When SrRhPb₃ (P6̄m2) is calculated with PBEsol, the formation energy is -0.21 eV/atom. When CaLaBe₄Si₄ (P4/mmm) is calculated with r2SCAN, the formation energy is -0.30 eV/atom. When CsAgTe (Cmce) is calculated with r²SCAN+rVV10, the formation energy is -0.73 eV/atom. When AuAlCl4 (P-42c) is calculated with HSE06+D3, the formation energy is -1.12 eV/atom. When Th4SbTe3 (Pm-3m) is calculated with PBEsol, the formation energy is -1.01 eV/atom. When SbBr2 (I4/mcm) is calculated with r²SCAN+rVV10, the formation energy is -0.46 eV/atom. We ran r2SCAN on YSc₂Te₃ (P6₃/mmc) and found that its formation energy is -1.34 eV/atom. When CuBeSi (F4̄3m) is calculated with r2SCAN, the formation energy is 0.06 eV/atom.